r²SCAN run on (012)-oriented Mo5SrO8 surface (space group P21/c, monoclinic) (remark: may be polar) finished: surface energy = 1.31 J/m2
r²SCAN+rVV10 run on (103)-oriented Ti2GeO6 surface (space group I41/amd, tetragonal) finished: surface energy = 0.96 J/m2
GGA-PBEsol run on (331)-oriented Rh2Te surface (space group Fm-3m, cubic) finished: surface energy = 1.07 J/m2
r²SCAN+rVV10 run on (001)-oriented YTlTe4 surface (space group P4/nmm, tetragonal) finished: surface energy = 0.28 J/m2
r²SCAN+rVV10 run on (0001)-oriented Ge2SbTe2 surface (space group R3m, rhombohedral) (remark: may be polar) finished: surface energy = 0.26 J/m2
r²SCAN+rVV10 run on (103)-oriented Sn3TeS5 surface (space group I212121, orthorhombic) finished: surface energy = 0.44 J/m2
r²SCAN run on CoSbTe (space group Pca21), (100) surface, no spin finished: surface energy = 0.79 J/m2
r²SCAN run on (100)-oriented Nb3ScBa4O12 surface (space group Im-3m, cubic) finished: surface energy = 1.18 J/m2
r²SCAN run on (001)-oriented RuTiMgS4 surface (space group Imma, orthorhombic) finished: surface energy = 0.50 J/m2
r²SCAN run on (001)-oriented Ca2Ba3Ge2N6 surface (space group C2/m, monoclinic) finished: surface energy = 0.91 J/m2
r²SCAN run on ZnGa2SnP4 (space group I-42m), (110) surface finished: surface energy = 0.87 J/m2
r²SCAN run on (105)-oriented Bi2CaSr6F10 surface (space group I4/mmm, tetragonal) finished: surface energy = 0.52 J/m2
r²SCAN run on (111)-oriented Ag3Ge5P6 surface (space group I-43m, cubic) (remark: may be polar) finished: surface energy = 0.91 J/m2
r²SCAN run on (106)-oriented Sn6ZnMg5Sb12 surface (space group I-4, tetragonal) finished: surface energy = 0.53 J/m2
r²SCAN+rVV10 run on (100)-oriented SnCdCs2 surface (space group Cmcm, orthorhombic) finished: surface energy = 0.24 J/m2
r²SCAN run on Rb3KLi2Fe2F12 (space group P4/nmm), (102) surface finished: surface energy = 0.38 J/m2
r²SCAN+rVV10 run on GaTeCl (space group Pnnm), (010) surface finished: surface energy = 0.13 J/m2
r²SCAN run on (11-24)-oriented NbYB4 surface (space group P6/mmm, hexagonal) finished: surface energy = 2.58 J/m2
r²SCAN run on (10-10)-oriented Sr2BaSbN surface (space group P63/mmc, hexagonal) finished: surface energy = 0.67 J/m2
r²SCAN run on BaCu2Zn9 (space group I41/amd), (321) surface finished: surface energy = 1.09 J/m2
r²SCAN run on (10-10)-oriented Zn3Cu11GeS15 surface (space group P31m, trigonal) finished: surface energy = 0.48 J/m2
r²SCAN run on (100)-oriented PdBa4Sb2 surface (space group I-42d, tetragonal) (remark: may be polar) finished: surface energy = 0.60 J/m2
r²SCAN run on (110)-oriented Mg2NaKH2F4 surface (space group Immm, orthorhombic) finished: surface energy = 0.66 J/m2
GGA-PBEsol run on (331)-oriented Ru2ScSb surface (space group Fm-3m, cubic) finished: surface energy = 2.16 J/m2
r²SCAN+rVV10 run on (110)-oriented Be2CuBS4 surface (space group I-42m, tetragonal) finished: surface energy = 0.76 J/m2
r²SCAN run on (001)-oriented OsTa3 surface (space group P4/mmm, tetragonal) finished: surface energy = 3.20 J/m2
r²SCAN run on (100)-oriented WAlDyO6 surface (space group Pna21, orthorhombic) finished: surface energy = 1.25 J/m2
r²SCAN run on Ta4C3N (space group Pm-3m), (100) surface finished: surface energy = 1.57 J/m2
GGA-PBEsol run on TaNi2B2 (space group I4/mmm), (110) surface, no spin finished: surface energy = 3.20 J/m2
r²SCAN+D4 run on (010)-oriented Bi4As4O11S surface (space group P1, triclinic) finished: surface energy = 0.32 J/m2
r²SCAN+rVV10 run on (011)-oriented Zn2BaAs2 surface (space group Pnma, orthorhombic) finished: surface energy = 0.86 J/m2
r²SCAN run on (10-14)-oriented NbTiLa2O3N3 surface (space group R3, rhombohedral) finished: surface energy = 1.44 J/m2